{"formula": "Sr3Nb2O7 (strontium niobium oxide)", "sg": "I4/mmm", "case": "(103) facet", "xc": "r2SCAN", "electron work function [eV]": 2.78}
{"formula": "intermetallic ZnAl", "sg": "P63/mmc", "case": "face: (0 0 1)", "xc": "r²SCAN+rVV10", "{0001} Wulff area fraction [%]": 8}
{"formula": "Cr3Si-type Nb3Pt(321) slab", "xc": "r2SCAN", "electron work function [eV]": 3.93}
{"formula": "PmAlO3 (promethium aluminum oxide)", "sg": "R-3c", "case": "(11-20) facet", "xc": "r2SCAN", "γ_surf [J/m2]": 1.57}
{"formula": "Ir13Ga12Si16", "sg": "Pm-3m", "xc": "r2SCAN", "G [GPa]": 76, "modulus of elasticity in tension [GPa]": 200}
{"formula": "intermetallic Sr2PdAu", "sg": "Amm2", "xc": "r2SCAN", "net magnetization [μB per atom]": 0.00}
{"formula": "In3Al7Sb10 (indium aluminum antimonide)", "sg": "C222", "xc": "r²SCAN+rVV10", "K_0 [GPa]": 54}
{"formula": "RuZn3", "sg": "Pm-3m", "xc": "r2SCAN", "K_0 [GPa]": 160}
{"formula": "Rh7AsP3", "sg": "R3m", "xc": "r2SCAN", "G [GPa]": 76, "modulus of elasticity in tension [GPa]": 202}
{"formula": "α-Bi2Sn2O7", "sg": "Cc", "xc": "HSE06", "calculated energy gap [eV]": 3.75, "expt.": "Bi2Sn2O7 (phase not stated): optical gap 2.79 eV (powder, direct-transition Tauc plot, UV-vis diffuse reflectance)"}
{"formula": "NdMgAlGeTe2", "sg": "R-3m", "xc": "r2SCAN", "remark": "4f moments left out", "net magnetization [μB per atom]": 0.00}
{"formula": "LiTiW3Si8N16", "sg": "P63/mmc", "xc": "r2SCAN", "modulus of elasticity in tension [GPa]": 191}
{"formula": "MgZnO2 (magnesium zinc oxide)", "sg": "I41/amd", "xc": "HSE06", "average volume per atom [Å³/atom]": 9.5}
{"formula": "HgTe (mercury telluride)", "sg": "Pnnm", "xc": "r²SCAN+rVV10", "calculated density [g/cm3]": 8.23, "formation energy with respect to competing phases [meV atom⁻¹]": 9, "cohesive energy per atom [eV atom⁻¹]": 1.78, "expt.": "HgTe (F-43m): cohesive energy 295 kJ/mol (heats of formation); HgTe (zincblende, F-43m): density 8.07 g/cm³"}
{"formula": "LiCa3YMg3S8", "sg": "R-3m", "xc": "r2SCAN", "average volume per atom [Å³/atom]": 20.3}
{"formula": "HfTaCuAl3", "sg": "R3m", "xc": "r2SCAN", "average volume per atom [Å³/atom]": 15.6}
{"formula": "ZnMnTeO6", "sg": "P321", "xc": "r²SCAN+U", "maximum local magnetic moment [μ_B]": 2.60, "magnetisation μ_0M [T]": 0.00, "energy advantage of parallel spin alignment over the best alternative arrangement [meV per magnetic atom]": -1}
{"formula": "Sm6MoO12 (samarium molybdenum oxide)", "sg": "R-3", "xc": "HSE06", "formation energy [eV atom⁻¹]": -3.27}
{"formula": "MoIn15Al16Sb32 (molybdenum indium aluminum antimonide)", "sg": "P-42m", "xc": "r2SCAN", "G [GPa]": 23, "modulus of elasticity in tension [GPa]": 61}
{"formula": "FeTaO4 (iron tantalum oxide)", "sg": "P-421m", "xc": "r2SCAN", "formation energy [eV atom⁻¹]": -2.50}
{"formula": "Zr8Ge8Sb2AsTe5", "sg": "Cmm2", "xc": "r2SCAN", "average volume per atom [Å³/atom]": 21.3}
{"formula": "Ta4VSb11O32", "sg": "P1", "xc": "HSE06", "calculated energy gap [eV]": 3.00}
{"formula": "Cs3BiSe3 (cesium bismuth selenide)", "sg": "P213", "xc": "r²SCAN+rVV10", "average volume per atom [Å³/atom]": 41.8}
{"formula": "B-Nb2O5", "sg": "C2/c", "case": "ion: Cu, by: interstitial, directions: 1", "xc": "a search for hops corrected in HSE06 (with a learned potential, which alone relaxed some or all structures)", "copper interstitial migration energy along the most favorable pathway (HSE06) [eV]": 1.32}